| crystal | space group | case | method | mean E_surf [J/m2] | tensile surface stress averaged over both faces and all in-plane directions [N/m] |
|---|---|---|---|---|---|
| Sc4SbTe3(001) surface | I4/mmm | outermost layer Sc2SbTe, subsurface Sc and, on the other side, outermost layer Sc, subsurface 2 Te | r2SCAN+rVV10 | 0.56 | 1.9 |